A Zr atom (bonded to 7 O at 2.03 to 2.26 Å; 5.4 Å from the defect's centre; 6.3 Å into the orthorhombic Hf0.5Zr0.5O2 from the interface) at interstitial H (charge +1; 2.2 Å into the orthorhombic Hf0.5Zr0.5O2 from the interface) in a stack of orthorhombic Hf0.5Zr0.5O2(100) on amorphous SiO2 was studied in PBEsol ΔSCF on HSE06 geometries (remark: atoms' shifts narrowly missed their lab check; one small model of the interface; the alloy is an ordered stand-in), where its core-level Zr 3d binding-energy shift (relative to the same atom without the defect) equals 0.13 eV, its initial-state part of the Zr 3d shift (relative to the same atom without the defect) equals 0.15 eV and its final-state (screening) part of the Zr 3d shift (relative to the same atom without the defect) equals -0.02 eV.